Computed values

With r²SCAN+rVV10, we obtain for Ba$_{4}$AsN in P2/m, monoclinic a volume of 43 Å³ per atom. With r²SCAN+U, we obtain for Ni3PtO2(BO3)2 in C2/m a volume of 10 Å³ per atom. Calculations on Mg$_{2}$RuGa in P6$_{3}$/mmc, hexagonal with DFT (r2SCAN) yield a volume of 18 Å³ per atom. Calculations on TlIn$_{2}$PuI$_{6}$ in R3, rhombohedral with r²SCAN+rVV10 yield a volume of 45 Å³ per atom. With DFT (r2SCAN), we obtain for RbPaWO$_{6}$ in Imma, orthorhombic a volume of 18 Å³ per atom. With r²SCAN+rVV10, we obtain for C$_{16}$H$_{11}$ClOSe in P$\bar{1}$, triclinic a volume of 11 Å³ per atom. With DFT (r2SCAN), we obtain for Cr$_{2}$FeC in Pnma, orthorhombic a volume of 10 Å³ per atom. With DFT (r2SCAN), we obtain for Fr$_{2}$HoAgF$_{6}$ in Fm$\bar{3}$m, cubic a volume of 20 Å³ per atom.